Formula  Functional  Remark  Result
an O vacancy in amorphous Ga-Zn oxide (Ga:Zn = 1:1)  HSE06 + transition-state theory with r2SCAN prefactors  a learned potential made the glass; not checked against measurements  σ(E<sub>a</sub>) of the defect diffusivity across samples, q = +2, T = 100–400 °C 0.25 eV
V_O defect in amorphous In-Ga-Zn oxide, In/Ga/Zn = 5/1/6  DD-PBE0 + transition-state theory with r2SCAN prefactors  a learned potential made the glass; not checked against measurements  σ(E<sub>a</sub>) of the defect diffusivity across samples, q = +2, T = 100–400 °C 0.23 eV
missing oxygen atom in amorphous In-Ga oxide with an In-to-Ga atomic ratio of 2:1  HISS + transition-state theory with r2SCAN prefactors  a learned potential made the glass; not checked against measurements  σ(E<sub>a</sub>) of the defect diffusivity across samples, q = +2, T = 100–400 °C 0.27 eV
interstitial H in amorphous In-Ga-Zn-O with an In:Ga:Zn atomic ratio of 2:3:1  HSE06 (relaxed in HSE06) + transition-state theory with r2SCAN prefactors  a learned potential made the glass; the activation energy is too high, to judge by measurements  σ(E<sub>a</sub>) of the defect diffusivity across samples, q = +1, T = 100–400 °C 0.15 eV
interstitial H in amorphous In-Ga-Zn-O with an In:Ga:Zn atomic ratio of 1:3:6  DD-PBE0 + transition-state theory with r2SCAN prefactors  a learned potential made the glass; the activation energy is too high, to judge by measurements  σ(E<sub>a</sub>) of the defect diffusivity across samples, q = +1, T = 100–400 °C 0.11 eV
V_O defect in amorphous In-Ga-Zn oxide, In/Ga/Zn = 1/4/1  HISS + transition-state theory with r2SCAN prefactors  a learned potential made the glass; not checked against measurements  σ(E<sub>a</sub>) of the defect diffusivity across samples, q = +2, T = 100–400 °C 0.34 eV
interstitial H in amorphous In-Ga-Zn-O with an In:Ga:Zn atomic ratio of 4:1:1  HSE06 + transition-state theory with r2SCAN prefactors  a learned potential made the glass; the activation energy is too high, to judge by measurements  σ(E<sub>a</sub>) of the defect diffusivity across samples, q = +1, T = 100–400 °C 0.20 eV
missing oxygen atom in amorphous In-Ga oxide with an In-to-Ga atomic ratio of 1:5  DD-PBE0 + transition-state theory with r2SCAN prefactors  a learned potential made the glass; not checked against measurements  σ(E<sub>a</sub>) of the defect diffusivity across samples, q = +2, T = 100–400 °C 0.27 eV